{"formula": "B1 zinc oxide", "case": "+0.8% biaxial strain in the (001) plane", "observed": "unstrained ZnO (wurtzite, P63mc): electronic permittivity = 3.72 (low temperature), refractive index = 2.008 (one of two listed values); unstrained ZnO (zincite, P63mc): size of the birefringence = 0.016 (at 589 nm, natural crystal, 99.63% ZnO)", "xc": "DFT-PBEsol", "lowest Γ-point phonon frequency excluding acoustic modes (imaginary reported as negative) [cm^-1]": 207.0, "⟨ε∞⟩": 5.449, "long-wavelength refractive index n∞ averaged over polarisation directions": 2.334, "optical birefringence (extraordinary minus ordinary)": -0.001}